HISS run on monoclinic HfO2 (space group P21/c), arsenic incorporated on the hafnium sublattice, spin state with total moment 1 μB for defect charge -4 and 0 μB for defect charge -5 (remark: it has rearranged away from the named sites; one charge is never the lowest (negative U); an unsure charge correction; such values missed their lab check) finished: relaxation energy in charge state -4, from the equilibrium geometry of charge state -5 = 0.93 eV, electron–phonon coupling strength (Huang–Rhys factor) in charge state -4, from the geometry of charge state -5 = 37, effective phonon frequency ħΩ for charge state -4 in the -4/-5 configuration coordinate diagram = 19 meV, relaxation energy in charge state -5, from the equilibrium geometry of charge state -4 = 0.92 eV, electron–phonon coupling strength (Huang–Rhys factor) in charge state -5, from the geometry of charge state -4 = 36, effective phonon frequency ħΩ for charge state -5 in the -4/-5 configuration coordinate diagram = 20 meV
DFT (r2SCAN) run on β-Si3N4, arsenic incorporated on the nitrogen sublattice, N site surrounded by 3 Si atoms averaging 1.73 Å away, m_tot(q = +1) = 1 μB, m_tot(q = 0) = 0 μB, q = 0 not in its ground-state configuration (remark: one charge is never the lowest (negative U); such values missed their lab check) finished: relaxation energy in charge state +1, from the equilibrium geometry of charge state 0 = 0.72 eV, electron–phonon coupling strength (Huang–Rhys factor) in charge state +1, from the geometry of charge state 0 = 9.7, effective phonon frequency ħΩ for charge state +1 in the +1/0 configuration coordinate diagram = 64 meV, relaxation energy in charge state 0, from the equilibrium geometry of charge state +1 = 0.78 eV, electron–phonon coupling strength (Huang–Rhys factor) in charge state 0, from the geometry of charge state +1 = 10, effective phonon frequency ħΩ for charge state 0 in the +1/0 configuration coordinate diagram = 67 meV
DD-r2SCAN run on α-quartz SiO2 (space group P3221), chromium incorporated on the silicon sublattice, μ_tot(q = -1) = 3 μB, μ_tot(q = -2) = 4 μB, q = -2 in a metastable atomic configuration (remark: such values missed their lab check) finished: relaxation energy in charge state -1, from the equilibrium geometry of charge state -2 = 1.63 eV, electron–phonon coupling strength (Huang–Rhys factor) in charge state -1, from the geometry of charge state -2 = 45, effective phonon frequency ħΩ for charge state -1 in the -1/-2 configuration coordinate diagram = 31 meV, relaxation energy in charge state -2, from the equilibrium geometry of charge state -1 = 1.56 eV, electron–phonon coupling strength (Huang–Rhys factor) in charge state -2, from the geometry of charge state -1 = 44, effective phonon frequency ħΩ for charge state -2 in the -1/-2 configuration coordinate diagram = 30 meV